{"formula": "RbLi(NO3)2", "sg": "No. 122", "xc": "GW (G0W0@r2SCAN)", "calculated Eg [eV]": 8.15}
{"formula": "silver ruthenium tantalum oxide (AgRuTaO5)", "sg": "No. 10", "xc": "r2SCAN meta-GGA", "calculated Eg [eV]": 0.00}
{"formula": "MnFeH2", "sg": "P4/mmm", "xc": "DFT (PBEsol)", "calculated Eg [eV]": 0.00}
{"formula": "copper ruthenium oxide (Cu3RuO4)", "sg": "No. 12", "xc": "r2SCAN meta-GGA", "calculated Eg [eV]": 0.00}